Calculated properties

compound; space group; system; functional; remark; ⁷⁵As NQCC [MHz]; spin-up minus spin-down electron count in the atom's Voronoi cell [electrons]
zinc-blende GaAs; F-43m; Ga on As's site next to a vacancy of As, charge +2, spin 1/2, about Cs symmetry, nucleus: As with 4 Ga at 2.39 to 2.47 Å, 3.98 Å from the atom with the most spin, mean of 2 alike; r²SCAN on HSE06 geometries; probably depends on the cell's size; 38.0; 0.014